Computed values

formula	system	method	remark	result
rearranged form of fluorinated β-Ga2O3(010), with terminal F and bridging F, after replacing 4.4 O per nm² by 2 F each	reaction O(surface) + F2(g) → 2 F(surface) + 1/2 O2(g), surface unit cell of 1.37 nm²	HSE06//r2SCAN+rVV10	not checked against measurements; a rebuilt layer, which a real surface needn't reach	integral reaction energy at this coverage, averaged from zero coverage -3.98 eV
monolayer MoS2, after adsorbing 5.7 O per nm²	reaction H2O(g) → O(surface) + H2(g), 1.40 nm² cell	HSE06//r2SCAN+rVV10	not checked against measurements; a rebuilt layer, which a real surface needn't reach	integral reaction energy at this coverage, averaged from zero coverage 1.86 eV
N-covered Ru(0001) at a coverage of 1.3 N atoms/nm², starting from the clean surface	reaction N(g) → N(surface), surface unit cell of 0.76 nm²	r2SCAN+rVV10	this method missed its lab check	integral reaction energy at this coverage, averaged from zero coverage -6.22 eV
S-covered Cu(110) at a coverage of 16.7 S atoms/nm², starting from the clean surface	reaction 1/2 S2(g) → S(surface), surface unit cell of 0.72 nm²	RPBE//r2SCAN+rVV10	r2SCAN+rVV10 missed its lab check; a rebuilt layer, which a real surface needn't reach	integral reaction energy at this coverage, averaged from zero coverage -1.10 eV; average reaction energy from 11.2 per nm² to this coverage -0.83 eV
bare buckled-dimer Si(100), p(2×2) cell, following hydrogen adsorption to 13.5 × 10¹⁴ cm⁻²	reaction H(g) → H(surface), surface unit cell of 1.18 nm²	HSE06//r2SCAN+rVV10	r2SCAN+rVV10 missed its lab check on metals; a rebuilt layer, which a real surface needn't reach	integral reaction energy at this coverage, averaged from zero coverage -2.82 eV
N-covered Al(111) at a coverage of 3.6 N atoms/nm², starting from the clean surface	reaction 1/2 N2(g) → N(surface), surface unit cell of 0.83 nm²	r2SCAN+rVV10	this method missed its lab check; a rebuilt layer, which a real surface needn't reach	integral reaction energy at this coverage, averaged from zero coverage -1.70 eV; average reaction energy from 1.2 per nm² to this coverage -1.85 eV
initially bare a-InGaZnO₄ with 1.7 HBr adsorbed per nm²	reaction HBr(g) → HBr(surface, split or whole), surface unit cell of 1.16 nm²	rev-vdW-DF2//r2SCAN+rVV10	not checked against measurements; a rebuilt layer, which a real surface needn't reach; one patch of a glass that a learned potential made	integral reaction energy at this coverage, averaged from zero coverage -2.27 eV; average reaction energy from 0.9 per nm² to this coverage -2.05 eV
hydroxylated monoclinic HfO₂(001), with 7.6 bridging OH per nm², after replacing 5.7 OH per nm² by Br	reaction OH(surface) + HBr(g) → Br(surface) + H2O(g), surface unit cell of 1.05 nm²	r2SCAN+rVV10	not checked against measurements	integral reaction energy at this coverage, averaged from zero coverage 0.07 eV; average reaction energy from 3.8 per nm² to this coverage 0.24 eV
hydroxylated rutile SnO2(110), with 4.7 terminal OH and 4.7 bridging OH per nm², after replacing 2.3 OH per nm² by F	reaction OH(surface) + HF(g) → F(surface) + H2O(g), surface unit cell of 1.29 nm²	HSE06//r2SCAN+rVV10	not checked against measurements; sensitive to the slab's thickness	integral reaction energy at this coverage, averaged from zero coverage -0.25 eV; average reaction energy from 0.8 per nm² to this coverage -0.26 eV
initially bare cubic TaN(100), after adsorbing 5.2 Cl per nm²	reaction 1/2 Cl2(g) → Cl(surface), 0.77 nm² cell	RPBE//r2SCAN+rVV10	not checked against measurements; r2SCAN+rVV10's magnetism here may be an artefact; the starting surface has a lower form	integral reaction energy at this coverage, averaged from zero coverage -2.32 eV; average reaction energy from 2.6 per nm² to this coverage -2.19 eV
amorphous Al₂O₃ with OH (rearranged, 0.9 HF adsorbed per nm²)	reaction HF(g) → HF(surface, split or whole), surface unit cell of 1.11 nm²	HSE06//r2SCAN+rVV10	not checked against measurements; a rebuilt layer, which a real surface needn't reach; one patch of a glass that a learned potential made	integral reaction energy at this coverage, averaged from zero coverage -1.76 eV
initially unpassivated TiN(100) with bromine adsorbed to an areal density of 8.4 atoms/nm²	reaction 1/2 Br2(g) → Br(surface), surface unit cell of 0.71 nm²	rev-vdW-DF2//r2SCAN+rVV10	not checked against measurements	integral reaction energy at this coverage, averaged from zero coverage -1.64 eV; average reaction energy from 5.6 per nm² to this coverage -0.95 eV